Simulation summary

Task: estimate the r²SCAN+rVV10 result for monoclinic KNdSiS4 [P2_1].
Answer: isochoric specific heat at 298 K 0.454 J/(g K)

Q: What does r²SCAN give for orthorhombic rubidium difluoroiodate [Pca2_1]?
A: The isochoric specific heat at 298 K is 0.447 J/(g K).

Task: estimate the r²SCAN+rVV10 result for CsPr2Ag3Te5 [Cmcm].
Answer: isochoric specific heat at 298 K 0.196 J/(g K)

Task: estimate the r²SCAN+U result for SrFe2(P2O7)2 [P-1].
Answer: isochoric specific heat at 298 K 0.619 J/(g K)